Q: What does LDA give for the (001) facet of AuHgS (C2/m) (thickness t = 6.5 Å) (remark: doubtful)?
A: The WF is 5.09 eV.

Task: estimate the PBEsol result for Sc3CuO (Cmcm).
Answer: Debye temperature from elastic wave velocities 463.2 K

Task: estimate the LDA result for a nanosheet of YHBrI (P-3m1) (1L nanosheet) (remark: doubtful).
Answer: electron affinity χ 2.82 eV

Q: What does PBEsol give for a neutral scandium vacancy (V_Sc) (next to 6 Br) in Sc7NiBr12 (R-3) (supercell size: 40 atoms, reference: pure elements)?
A: The formation enthalpy is 1.07 eV.

Q: What does PBEsol give for the (100) facet of Ir2Si (Pnma) (thickness t = 10.5 Å)?
A: The WF is 5.00 eV.

Q: What does PBEsol give for oxygen-site chlorine (Cl_O) (site 2 of 2) in Y3VO6 (R-3) (1-in-24 replacement)?
A: The substitution energy is 2.80 eV.

Task: estimate the LDA result for a nanosheet of NbMoSe4 (C2/m) (3-layer stack).
Answer: DOS within ~0.2 eV of E_F 0.631 states/eV per atom

Q: What does PBEsol give for NpPd2Si2 (I4/mmm) (remark: not the ground state)?
A: The cell volume per atom is 16.5 Å³ per atom.

Task: estimate the r2SCAN result for La6AuIn2 (P-62m).
Answer: DOS within ~0.4 eV of E_F 1.251 states/eV per atom

Task: estimate the HSE06 result for the (010) surface of Rh2CoCu2Al5 (Amm2) (6.3 Å film) (remark: doubtful: it includes the strain energy of another functional's geometry).
Answer: surface formation energy 1.54 J/m^2

Task: estimate the r2SCAN result for the (110) facet of Ti3CoZn2 (P4/mmm) (thickness t = 8.5 Å).
Answer: calculated band gap E_g 0.00 eV

Task: estimate the HISS result for Al substituting for Zn in TaNi6Zn (P-6m2) (1 in 6).
Answer: DOS within ~0.4 eV of E_F 0.280 states/eV per atom

Task: estimate the LDA result for neutral hydrogen in an interstitial position (H_i) in TaIr2Ga (P4/mmm) (simulation box of 32 atoms).
Answer: DOS within ~0.4 eV of E_F 0.372 states/eV per atom

Q: What does PBEsol give for Ta substituting for W in a sheet of WMoTe4 (1 in 6)?
A: The WF is 4.94 eV.

Task: estimate the r2SCAN result for the (10-10) facet of LaIr (P63/mmc) (thickness t = 15.4 Å).
Answer: surface formation energy 1.00 J/m^2

Task: estimate the r2SCAN result for MgZr3N (Pmmm).
Answer: lattice parameter a 3.329 angstrom, lattice parameter b 4.427 angstrom and lattice constant c 6.490 angstrom

Task: estimate the r2SCAN+SOC result for the (100) facet of PdAu4In (C2/m) (thickness t = 13.0 Å).
Answer: calculated band gap E_g 0.00 eV

Q: What does PBEsol give for phosphorus-site nickel (Ni_P) in wurtzite-derived Zn2PN3 (12.5% Ni doping)?
A: The total magnetic moment per cell is 1 μ_B and the largest atomic spin magnetic moment is 0.480 μ_B.

Task: estimate the HSE06 result for tin-site iron (Fe_Sn) (site 1 of 2) in SnS2 (R-3m) (1-in-12 replacement) (remark: doubtful: it includes the strain energy of another functional's geometry).
Answer: substitution energy 1.62 eV

Q: What does r2SCAN+D3(BJ) give for Hf4SnS10 (C2/m)?
A: The electron effective mass m* is 0.57 m_0.

Q: What does HSE03 give for the (11-20) surface of Ru5Ni2 (R-3m) (6.6 Å film)?
A: The calculated band gap E_g is 0.00 eV.

Q: What does HISS give for a neutral carbon vacancy (V_C) (next to 6 Hf) in HfNbCSn (P-3m1) (simulation box of 32 atoms)?
A: The DOS within ~0.4 eV of E_F is 0.346 states/eV per atom.

Task: estimate the HSE06 result for the (010) facet of LaNbO4 (P2/c) (thickness t = 11.3 Å).
Answer: average nearest-neighbor distance ⟨d_NN⟩ 1.942 angstrom, vertical distance between the film's topmost and bottommost nuclei 10.48 angstrom and minimum nearest-neighbour distance 1.808 angstrom

Q: What does HSE06 give for Ge substituting for C in Al2CO (P-4m2) (1 in 8)?
A: The calculated largest spacing between adjacent energy levels near the Fermi level is 0.998 eV and the calculated occupied-unoccupied gap is 0.998 eV.